Within ωB97X-D3(BJ), gaseous InHBr⁻ (singlet, anion of: bromohydridoindium) is found to have a harmonic frequency 1 of 3 (lowest to highest) of 162 cm⁻¹, a harmonic frequency 2 of 3 (lowest to highest) of 482 cm⁻¹ and a harmonic frequency 3 of 3 (lowest to highest) of 1286 cm⁻¹.

The band of the bend of OH bonded to Si (the lower in wavenumber of 2 such; 2 modes per cell) at the reacting site after the step Hf-O-H* + HfCl4 → Hf-O-HfCl3* + HCl (earlier: HfCl4 binds at O-H and loses Cl as HCl, then H2O replaces the grafted group's Cl with OH, releasing HCl (three times)) on SiO2(101) (α-cristobalite, 4.9 single silanols/nm²) (1.6 nm² cell) was studied in r2SCAN+rVV10 (remark: such values missed their lab check in r2SCAN+rVV10; the product may have lower forms; less sure, as it couples to atoms that were held), where its harmonic vibrational frequency (intensity-weighted average) equals 867 cm⁻¹ and its harmonic vibrational frequency upon H-to-D isotopic substitution equals 670 cm⁻¹.

Within rev-vdW-DF2, the band of the bend of GeH bonded to three Ge (2 modes per cell) at the reacting site before the step AsH3(g) → AsH2* + H* (at two bonded surface atoms (bare Ge and bare Ge)) on otherwise H-terminated Ge(110) (1.4 nm² cell) is found to have a harmonic vibrational frequency (intensity-weighted average) of 546 cm⁻¹.

The band of the Si-B stretch of BH2 bonded to Si (mixed with the motion of the slab's own bonds; one mode per cell) at the reacting site after the step BH3(g) → BH2* + H* (at two bonded surface atoms (bare Si and bare Si)) on otherwise H-terminated Si(110) (1.3 nm² cell) was studied in r2SCAN+rVV10 (remark: the product may have lower forms), where its harmonic frequency equals 674 cm⁻¹ and its harmonic vibrational frequency upon H-to-D isotopic substitution equals 626 cm⁻¹.

Within rev-vdW-DF2, the band of the bend of OH bonded to two Al (one mode per cell) at the reacting site before the step O-HfCl3* + H2O → O-HfCl2(OH)* + HCl (earlier: HfCl4 binds at O-H and loses Cl as HCl) on hydroxylated α-Al2O3(0001), with 15.3 bridging OH per nm² (1.4 nm² cell) (remark: such values missed their lab check in r2SCAN+rVV10) is found to have a harmonic frequency of 926 cm⁻¹.

Within GGA-PBEsol, the band of the skeletal bend at N bonded to two C and two Hf (mixed with the antisymmetric Hf-N stretch of N bonded to two C and two Hf; skeletal bend at Hf bonded to N and six O; the lower in wavenumber of 2 such; one mode per cell) at the reacting site after the step SiMe3(NMe2) → SiMe3* + NMe2* on bare monoclinic HfO2 (-111) slab (1.3 nm² cell) (remark: such values missed their lab check in r2SCAN+rVV10; the product may have lower forms; less sure, as it couples to atoms that were held) is found to have a harmonic frequency of 364 cm⁻¹.

Within ωB97X-D3(BJ), gaseous RhOCl⁻ (quartet, anion of: chlorooxorhodium) is found to have a harmonic frequency 1 of 4 (lowest to highest) of 119 cm⁻¹, a harmonic frequency 2 of 4 (lowest to highest) of 121 cm⁻¹, a harmonic frequency 3 of 4 (lowest to highest) of 291 cm⁻¹ and a harmonic frequency 4 of 4 (lowest to highest) of 855 cm⁻¹.

Within HSE06 at r2SCAN's lattice, the vacancy–hydrogen complex (V_{C}–H_{i}) in 4H-carborundum (4H polytype, charge -1, C1 symmetry, local vibrational mode: the 2nd highest of 2, a bend or wag of H across its bonds to Si and Si) is found to have an ω_harm (96-site cell) of 1095 cm⁻¹.